PBEsol on HSE06 geometries predicts that F substituting for O adjacent to Al substituting for Ti (FO–AlTi) in rutile TiO2 (charge -1, spin 1/2, about C1 symmetry, nucleus: Ti with 6 O at 1.88 to 2.06 Å, 2.89 Å from the atom with the most spin) (remark: not checked against measurements) has a ⁴⁷Ti QCC of 16.7 MHz.